## gas-phase dissociative ionization e⁻ + AlH(OMe) → AlH⁺ + OCH3 + 2 e⁻
PBE0-D3(BJ)//ωB97X-D3(BJ) results
remark: not checked against measurements
thermodynamic threshold (T = 0 K): 11.51 eV

## electron attachment to an isolated SiH(SH) molecule with dissociation into neutral SiH and the SH⁻ anion
CCSD(T)//ωB97X-D3(BJ) results
remark: not checked against measurements
thermodynamic threshold (T = 0 K): 1.53 eV

## the gas-phase dissociative electron attachment e⁻ + GeMe2Cl → GeMe2 + Cl⁻
PBE0-D3(BJ)//ωB97X-D3(BJ) results
remark: not checked against measurements; a structure keeps a stray imaginary mode
thermodynamic threshold (T = 0 K): -0.26 eV

## gas-phase dissociative electron attachment e⁻ + MoCpF2 → MoCpF⁻ + F
PBE0-D3(BJ)//ωB97X-D3(BJ) results
remark: not checked against measurements; a ground state's spin is unsure
thermodynamic threshold (T = 0 K): 4.35 eV

## the gas-phase dissociative electron attachment e⁻ + SeH(OEt) → SeH⁻ + OEt
CCSD(T)//ωB97X-D3(BJ) results
remark: not checked against measurements; a structure keeps a stray imaginary mode
thermodynamic threshold (T = 0 K): 0.08 eV

## dissociative electron attachment to gas-phase GeCl3I yielding GeCl2I⁻ + Cl
B2GP-PLYP-D3(BJ)//ωB97X-D3(BJ) results
remark: not checked against measurements
thermodynamic threshold (T = 0 K): -0.12 eV

## dissociative electron attachment to gas-phase GeF(OH)2 yielding F⁻ and Ge(OH)2
r²SCAN-D4//ωB97X-D3(BJ) results
remark: not checked against measurements
thermodynamic threshold (T = 0 K): 0.01 eV

## the gas-phase dissociative electron attachment e⁻ + InCl2(NHtBu) → InCl2⁻ + NHtBu
r²SCAN-D4//ωB97X-D3(BJ) results
remark: not checked against measurements
thermodynamic threshold (T = 0 K): -0.73 eV

## dissociative electron attachment to gas-phase SiOF2 yielding F⁻ and SiOF
r²SCAN-D4//ωB97X-D3(BJ) results
remark: not checked against measurements
thermodynamic threshold (T = 0 K): 2.75 eV

## gas-phase dissociative ionization e⁻ + SiMe(SiH3) → SiMe⁺ + SiH3 + 2 e⁻
CCSD(T)//ωB97X-D3(BJ) results
remark: not checked against measurements
thermodynamic threshold (T = 0 K): 9.58 eV

## the gas-phase dissociative electron attachment e⁻ + IrI4 → IrI3⁻ + I
B2GP-PLYP-D3(BJ)//ωB97X-D3(BJ) results
remark: not checked against measurements; a ground state's spin is unsure
thermodynamic threshold (T = 0 K): -1.22 eV

## gas-phase ion-pair formation e⁻ + WCl5(PMe3) → WCl5⁻ + PMe3⁺ + e⁻
ωB97M-V//ωB97X-D3(BJ) results
remark: not checked against measurements
thermodynamic threshold (T = 0 K): 5.75 eV

## gas-phase dissociative electron attachment e⁻ + Si(OH)(OEt)3 → Si(OH)(OEt)2 + OEt⁻
PBE0-D3(BJ)//ωB97X-D3(BJ) results
remark: not checked against measurements
thermodynamic threshold (T = 0 K): 3.54 eV

## dissociative electron attachment to gas-phase AlHI yielding H⁻ and AlI
B2GP-PLYP-D3(BJ)//ωB97X-D3(BJ) results
remark: not checked against measurements
thermodynamic threshold (T = 0 K): 1.01 eV

## the gas-phase dissociative ionization e⁻ + CpH → Cp⁺ + H + 2 e⁻, parent molecule: cyclopentadiene
r²SCAN-D4//ωB97X-D3(BJ) results
thermodynamic threshold (T = 0 K): 11.45 eV

## gas-phase dissociative ionization e⁻ + Zr(MeCp)Me(OMe) → Zr(MeCp)(OMe)⁺ + CH3 + 2 e⁻
B2GP-PLYP-D3(BJ)//ωB97X-D3(BJ) results
remark: not checked against measurements
thermodynamic threshold (T = 0 K): 8.58 eV

## the gas-phase dissociative ionization e⁻ + AsMe2(NHMe) → AsMe2 + NHMe⁺ (rearranged) + 2 e⁻
CCSD(T)//ωB97X-D3(BJ) results
remark: not checked against measurements
thermodynamic threshold (T = 0 K): 8.67 eV

## dissociative electron attachment to gas-phase MnO3Cl yielding O⁻ and MnO2Cl
PBE0-D3(BJ)//ωB97X-D3(BJ) results
remark: not checked against measurements; the double hybrid and the other functionals disagree; a ground state's spin is unsure
thermodynamic threshold (T = 0 K): 1.27 eV

## the gas-phase dissociative ionization e⁻ + NbO2(OH) → NbO(OH) + O⁺ + 2 e⁻
r²SCAN-D4//ωB97X-D3(BJ) results
remark: not checked against measurements
thermodynamic threshold (T = 0 K): 20.53 eV

## the gas-phase dissociative electron attachment e⁻ + SeOBr2 → SeBr2⁻ + O
ωB97M-V//ωB97X-D3(BJ) results
remark: not checked against measurements
thermodynamic threshold (T = 0 K): 0.92 eV

## gas-phase DEA pathway of C4H2 with CHCC⁻ as the ionic fragment and CH as the neutral fragment, parent molecule: butadiyne
PBE0-D3(BJ)//ωB97X-D3(BJ) results
remark: not checked against measurements; a ground state's spin is unsure
thermodynamic threshold (T = 0 K): 6.81 eV

## gas-phase dissociative electron attachment e⁻ + GaMe(nBu) → GaMe + nBu⁻
ωB97M-V//ωB97X-D3(BJ) results
remark: not checked against measurements
thermodynamic threshold (T = 0 K): 1.22 eV

## gas-phase dissociative ionization e⁻ + TaCl4(StBu) → TaCl3(StBu) + Cl⁺ + 2 e⁻
ωB97M-V//ωB97X-D3(BJ) results
remark: not checked against measurements
thermodynamic threshold (T = 0 K): 16.36 eV

## process FeBr(CO)4(g) + e⁻ → Fe(CO)4(g) + Br⁺(g) + 2e⁻
B2GP-PLYP-D3(BJ)//ωB97X-D3(BJ) results
remark: not checked against measurements; a ground state's spin is unsure; spin-contaminated
thermodynamic threshold (T = 0 K): 14.42 eV

## gas-phase dissociative ionization e⁻ + ZrCl3(OEt) → ZrCl3 + OEt⁺ (rearranged) + 2 e⁻
B2GP-PLYP-D3(BJ)//ωB97X-D3(BJ) results
remark: not checked against measurements
thermodynamic threshold (T = 0 K): 11.42 eV

## loss of neutral OH on electron ionization of gas-phase Be(OH) to leave Be⁺ and 2 free electrons
r²SCAN-D4//ωB97X-D3(BJ) results
remark: not checked against measurements
thermodynamic threshold (T = 0 K): 13.61 eV

## electron-impact fragmentation of WF5 gas into the cation WF4⁺ and the atomic anion F⁻
PBE0-D3(BJ)//ωB97X-D3(BJ) results
remark: not checked against measurements
thermodynamic threshold (T = 0 K): 10.28 eV

## dissociative electron attachment to gas-phase SbO2Cl yielding SbOCl⁻ + O
B2GP-PLYP-D3(BJ)//ωB97X-D3(BJ) results
remark: not checked against measurements
thermodynamic threshold (T = 0 K): 0.28 eV

## electron-induced cleavage of a free C6F12O molecule into neutral (CF3)2CFCO, the C2F5⁺ fragment ion and 2 outgoing electrons, parent molecule: perfluoro(2-methyl-3-pentanone)
PBE0-D3(BJ)//ωB97X-D3(BJ) results
thermodynamic threshold (T = 0 K): 12.38 eV

## gas-phase dissociative ionization e⁻ + PH2(OEt) → PH(OEt)⁺ + H + 2 e⁻
CCSD(T)//ωB97X-D3(BJ) results
remark: not checked against measurements
thermodynamic threshold (T = 0 K): 10.98 eV

## gas-phase DEA pathway of Mo(C6H6)2 with Mo(C6H6)⁻ as the ionic fragment and C6H6 as the neutral fragment
B2GP-PLYP-D3(BJ)//ωB97X-D3(BJ) results
remark: not checked against measurements
thermodynamic threshold (T = 0 K): 3.22 eV

## gas-phase dissociative electron attachment e⁻ + PdCp(NH2) → Pd(NH2)⁻ + Cp
PBE0-D3(BJ)//ωB97X-D3(BJ) results
remark: not checked against measurements
thermodynamic threshold (T = 0 K): 1.13 eV